Computed values

Experiment gives LaCoO3 (R-3c) a band gap of 0.3 eV. When LaCoO3 (P-1) is calculated with r²SCANh, the calculated E_gap is 1.8 eV. We ran r2SCAN on VCuZn2Ga2 (C2/m) and found that its elastic shear modulus is 36 GPa and its E is 96 GPa. When Ac2S3 (Pnma) is calculated with HSE06, the calculated min. direct gap is 1.94 eV. We ran HSE06 on Ba3AuBiI2 (P4/mmm) and found that its magnetic moment per atom is 0.0 μB per atom. We ran r2SCAN on TiFe2Co4Si (R-3m) and found that its magnetic moment per atom is 1.4 μB per atom. When RbPdAuCl4 (P21/c) is calculated with r2SCAN, the magnetic moment per atom is 0.0 μB per atom. When PbZnF6 (R-3) is calculated with HSE06, the calculated E_gap is 4.1 eV. We ran r²SCAN+U on RbMnCl4 (P21/c) and found that its atomic volume is 29 Å³ per atom. We ran r2SCAN on AgSO3F (P21) and found that its density ρ is 4.07 g/cm3, its energy above the lowest-energy combination of other phases is 18 meV/atom and its E_coh per atom is 3.81 eV/atom. When SrLaCoO4 (C2/m) is calculated with HSE06, the bandgap calculated with the HSE06 hybrid functional is 2.80 eV. We ran r2SCAN on Cs2Al2Sb2O7 (P-3m1) and found that its magnetic moment per atom is 0.0 μB per atom. When OsSe2 (Pnnm) is calculated with HSE06+D3, the calculated min. direct gap is 1.47 eV and the density ρ is 10.96 g/cm3. When Ba2BiNbO6 (R3) (no spin) is calculated with PBE, the density ρ is 6.90 g/cm3 and the E_coh per atom is 5.67 eV/atom. When LiFe2F6 (Cmmm) (ion: Li, by: vacancy, directions: 1) is calculated with a learned potential (on structures that it relaxed and DFT didn't), the MLIP migration energy for vacancy-mediated Li diffusion along the most favorable pathway is 0.52 eV. When LiAuI2 (C2/m) is calculated with r²SCAN+rVV10, the density ρ is 6.22 g/cm3, the energy above the lowest-energy combination of other phases is 93 meV/atom and the E_coh per atom is 2.70 eV/atom. We ran r²SCAN+U on V2F5 (C2/c) and found that its density ρ is 3.86 g/cm3 and its density of states at the Fermi energy is 0.44 per eV per atom. We ran r²SCAN+rVV10 on SrAgBi (P63/mmc) and found that its calculated E_gap is 0.0 eV. When Co3TeO6 (R3) is calculated with HSE06, the calculated min. direct gap is 2.42 eV. When CoNi2Be4B3 (Cmc21) is calculated with PBE, the density ρ is 4.99 g/cm3, the energy above the lowest-energy combination of other phases is 70 meV/atom, the E_coh per atom is 5.04 eV/atom and the density of states at the Fermi energy is 0.37 per eV per atom. When Mo3Zn5Al4 (I4/mmm) is calculated with r2SCAN, the density ρ is 6.97 g/cm3, the energy above the lowest-energy combination of other phases is 25 meV/atom, the E_coh per atom is 3.39 eV/atom and the density of states at the Fermi energy is 0.42 per eV per atom. We ran r2SCAN on PtAuSn5Bi2 (R3m) and found that its heat of formation is -0.1 eV/atom. We ran r2SCAN on Ag5Fe3Al2S10 (Pm) and found that its density ρ is 4.28 g/cm3, its energy above the lowest-energy combination of other phases is 23 meV/atom and its E_coh per atom is 3.86 eV/atom. When PbSnS2 (Pmn21) is calculated with optB86b-vdW, the magnetic moment per atom is 0.0 μB per atom. As measured, Hg2WO4 (phase not stated) has a formation enthalpy of -958 kJ/mol (298 K). When Hg2WO4 (C2/c) is calculated with r²SCAN+rVV10, the heat of formation is -1.5 eV/atom.